gas-phase proton-transfer ligand exchange between NiCl2 and CH3CH(CH3)OH forming Ni(CH3CH(CH3)O)Cl + HCl by PW6B95-D3(BJ)//ωB97X-D3(BJ) (remark: the same calculation in ωB97M-V missed its lab check on transition metals' reaction enthalpies) → reaction enthalpy ΔH_r (298 K) 49.6 kJ mol⁻¹
gas-phase abstraction channel Ru(cymene)(chd) + CH3 → Ru(cyclo[C(CH(CH2)(CH3))CHCHC(CH3)CHCH])(chd) + CH4, chd: 1,3-cyclohexadiene, cymene: p-cymene by PBE0-D3(BJ)//ωB97X-D3(BJ) (remark: the same calculation in ωB97M-V missed its lab check on transition metals' reaction enthalpies) → reaction enthalpy ΔH_r (298 K) -18.1 kJ mol⁻¹
the gas-phase abstraction Ni(EtCp)2 + CH3 → Ni(cyclo[C(CHCH3)CHCHCHCH])(EtCp) + CH4 by ωB97M-V//ωB97X-D3(BJ) (remark: this method missed its lab check on transition metals' reaction enthalpies) → reaction enthalpy ΔH_r (298 K) -90.7 kJ mol⁻¹, free enthalpy of reaction Δ_rG at 100 °C and 1 bar -84.4 kJ mol⁻¹, free enthalpy of reaction Δ_rG at 200 °C and 1 bar -82.7 kJ mol⁻¹, free enthalpy of reaction Δ_rG at 300 °C and 1 bar -80.8 kJ mol⁻¹, free enthalpy of reaction Δ_rG at 400 °C and 1 bar -78.9 kJ mol⁻¹
protonolysis reaction MoO(OH)2Cl2(g) + H2O(g) → MoO(OH)3Cl(g) + HCl(g) by PW6B95-D3(BJ)//ωB97X-D3(BJ) (remark: the same calculation in ωB97M-V missed its lab check on transition metals' reaction enthalpies) → reaction enthalpy ΔH_r (298 K) 21.3 kJ mol⁻¹
protonolysis reaction Ta(CH3O)(CH3)2Cl2(g) + CH3OH(g) → Ta(CH3O)2(CH3)Cl2(g) + CH4(g) by ωB97M-V//ωB97X-D3(BJ) (remark: this method missed its lab check on transition metals' reaction enthalpies) → reaction enthalpy ΔH_r (298 K) -167.5 kJ mol⁻¹, free enthalpy of reaction Δ_rG at 100 °C and 1 bar -154.3 kJ mol⁻¹, free enthalpy of reaction Δ_rG at 200 °C and 1 bar -150.4 kJ mol⁻¹, free enthalpy of reaction Δ_rG at 300 °C and 1 bar -146.4 kJ mol⁻¹, free enthalpy of reaction Δ_rG at 400 °C and 1 bar -142.2 kJ mol⁻¹
the gas-phase ligand exchange Sn(CH3)Cl3 + Al(CH3)3 → Sn(CH3)2Cl2 + Al(CH3)2Cl by PBE0-D3(BJ)//ωB97X-D3(BJ) (remark: not checked against measurements) → reaction enthalpy ΔH_r (298 K) -82.6 kJ mol⁻¹
gas-phase oxidative addition Ru(CH3)Cp(CO) + CH3OH → RuH(CH3O)(CH3)Cp(CO) by r2SCAN-D4//ωB97X-D3(BJ) (remark: the same calculation in ωB97M-V missed its lab check on transition metals' reaction enthalpies; the path may end in a higher isomer of the product) → reaction enthalpy ΔH_r (298 K) -26.6 kJ mol⁻¹
homogeneous gas reaction HfI4 + SiCl3 → HfI3 + SiCl3I (abstraction route) by PBE0-D3(BJ)//ωB97X-D3(BJ) (remark: the same calculation in ωB97M-V missed its lab check on transition metals' reaction enthalpies; strong spin-orbit coupling is left out) → reaction enthalpy ΔH_r (298 K) 52.3 kJ mol⁻¹